Simulation summary

| formula | symmetry | system | theory | result |
|---|---|---|---|---|
| NbWO4 | I4_1md, No. 109 | - | DFT-r2SCAN | density of states within about 0.4 eV of the Fermi level 0.319 states/eV per atom |
| MgFe2 | Fd-3m, No. 227 | neutral missing Fe atom, calculated in a cell of 24 atoms | DFT-PBEsol | density of states within about 0.4 eV of the Fermi level 1.007 states/eV per atom; spin polarisation near the Fermi level -22.83 %; largest spin moment on one atom 1.850 μB |